Calculations on Bi2Pd in I4/mmm with r2SCAN+D3(BJ) yield an E_f of -0.16 eV atom⁻¹.